When the reaction [C2H3O2]* + MoF6 → F* + [C2H3O2]MoF5 at a full inhibitor layer of acetic acid (bound by AcOH + OH* → C2H3O2* + H2O; 3.4 per nm²) on a-SiO$_{2}$ slab with 4.1 surface OH per nm² (1.45 nm² of surface per supercell) is calculated with r2SCAN+rVV10 (remark: not checked against measurements; an unconfirmed saddle; one patch of a glass that a learned potential made; the slab has a lower form), the apparent activation energy relative to the separated reactants is 0.73 eV and the reaction barrier from the adsorbed state is 1.26 eV.
When a Zn atom (bonded to 4 O at 1.95 to 1.98 Å) in a-InGaZnO$_{4}$ obtained at a quenching rate of 270 K ps⁻¹ (defect-free, melt-quenched sample 6) is calculated with HSE06 on r2SCAN geometries (remark: such values missed their lab check; a learned potential made the glass), the electric quadrupole interaction constant C_Q(⁶⁷Zn) is 8.2 MHz.